compound & symmetry & case & theory & remark & result & expt. \\
\hline
V$_{2}$TaGe$_{6}$(001) surface & C222, orthorhombic & 19.8 Å thin film & DFT-PBEsol & - & vacuum work function 4.47 eV & - \\
Pt5NiCu6 & Immm & (001) surface, 17.1 Å film & DFT (r2SCAN) & doubtful: it includes the strain energy of another functional's geometry & specific surface energy 1.89 J/m^2 & - \\
beta-cristobalite SiO$_{2}$ & I$\bar{4}$2d, tetragonal & - & DFT-PBEsol & - & lattice parameter c 7.359 angstrom & a = 5.07, c = 7.17 Å (β-cristobalite) \\
PtIrBaO$_{6}$ & P312, trigonal & V$_{\mathrm{O}}^{0}$, 27-site supercell & DFT-PBEsol & doubtful: the moment doesn't fit the electron count, so bands are partly filled on this k-mesh & density of electronic states g(E) within roughly 0.4 eV on either side of the Fermi level 0.626 states/eV per atom; spin polarization near the Fermi level 3.70 %; net magnetic moment of the simulation cell (spin only) 2.897 μ_B; largest local magnetic moment (spin contribution) 0.659 μ_B & - \\
BaGeP$_{2}$(110) surface & I$\bar{4}$2d, tetragonal & 5.1 Å thin film & HISS & - & calculated E$_{g}$ 2.05 eV & - \\
SnZr$_{8}$Si$_{3}$Ge$_{4}$ & Cm, monoclinic & - & DFT-PBEsol & - & cell volume per atom 18.4 A^3/atom & - \\
Al$_{8}$Cu$_{2}$MoW & P312, trigonal & B$_{\mathrm{i}}^{0}$, 36-site supercell & DFT (LDA) & - & density of electronic states g(E) within roughly 0.4 eV on either side of the Fermi level 0.487 states/eV per atom & - \\
WV$_{3}$Zr$_{2}$ & R$\bar{3}$m, rhombohedral & - & DFT-PBEsol & - & density of electronic states g(E) within roughly 0.4 eV on either side of the Fermi level 1.380 states/eV per atom & - \\
MnSe & Amm2, orthorhombic & As$_{\mathrm{Se}}$ (5-fold site), 1/12 substitution & DFT (r2SCAN) & - & cell length a 3.776 angstrom; lattice constant b 11.59 angstrom; lattice parameter c 6.415 angstrom; average bond length at the dopant site (5 nearest neighbors) 2.572 angstrom; ΔV$_{atom}$/V$_{atom}$ -1.785 % & - \\
MgGe$_{2}$O$_{5}$ & C2/c, monoclinic & Al$_{\mathrm{Ge}}$ (4-fold site), 1/8 substitution & BEEF-vdW & - & net magnetic moment of the simulation cell (spin only) 1 μ_B; largest local magnetic moment (spin contribution) 0.125 μ_B & - \\
Al$_{3}$PtCa$_{2}$ & P6$_{3}$/mmc, hexagonal & - & DFT (LDA) & - & density of electronic states g(E) within roughly 0.4 eV on either side of the Fermi level 0.378 states/eV per atom & - \\
K3HWOS4 & Pmn21 & iodine replacing sulfur (site 2 of 3), substituted fraction x = 1/16 & hybrid DFT (HSE06) & - & calculated maximum gap around the Fermi energy 1.928 eV; calculated HOMO-LUMO gap 1.512 eV; net magnetic moment of the simulation cell (spin only) 1 μ_B & - \\